First-principles data

crystal & space group & system & functional & remark & result \\
\hline
TiCuB & R$\bar{3}$m & - & PET-OMat-S (machine-learned potential) & - & average volume per atom 11.7 Å³ per atom \\
pentatantalum trisilicide (Ta$_{5}$Si$_{3}$) & I4/mcm & on the lattice of Pu5Si3 & PBEsol & - & average distance from each atom to its closest neighbor 2.802 Å; mean first-shell distance ⟨R⟩ for the Ta site 3.229 Å \\
tetragonal Cs2US4 & I4/mmm, No. 139 & - & HSE06 & without LO-TO splitting & ω$_{max}$(Γ) 373 cm⁻¹ \\
Li$_{12}$As$_{2}$BiP & Imm2 & - & PBE0-1/3 & - & calculated band gap E$_{g}$ 1.86 eV \\
indium monobismuthide (InBi) & P4/mmm & - & HSE06 & - & density of states N(E) averaged over approximately E$_{F}$ ± 0.2 eV 0.495 states/eV per atom \\
C$_{16}$H$_{48}$Ge$_{4}$Ga$_{2}$P$_{2}$ & P$\bar{1}$ & - & SOGGA & - & electron effective mass m* 0.50 m_e \\
Ta$_{5}$W$_{2}$ & R$\bar{3}$m & - & HSE06 & - & calculated band gap E$_{g}$ 0.00 eV \\
Hf$_{6}$ZnBi$_{2}$ & P$\bar{6}$2m & - & SCAN & - & density of states N(E) averaged over approximately E$_{F}$ ± 0.2 eV 0.428 states/eV per atom \\